| crystal | case | method | remark | ⟨d⟩ of the stretching bonds [angstrom] |
|---|---|---|---|---|
| (101) surface of α-cristobalite SiO<sub>2</sub> with 4.9 NH<sub>2</sub> groups per nm² | band of the antisymmetric N-H stretch of weakly hydrogen-bonded NH2 bonded to Si (one mode per cell) at the reacting site before the step N-H* + SiMe3(NMe2) → N-SiMe3* + HNMe2, 1.6 nm² cell | rev-vdW-DF2 | one of several forms of this termination | 1.019 |
| otherwise H-covered Si(110) | band of the Si-H stretch of SiH bonded to three Si (3 modes per cell) at the reacting site before the step Cl* + H* → HCl(g) (at two bonded surface atoms (Si-Cl and Si-H)), 1.3 nm² cell | rev-vdW-DF2 | - | 1.504 |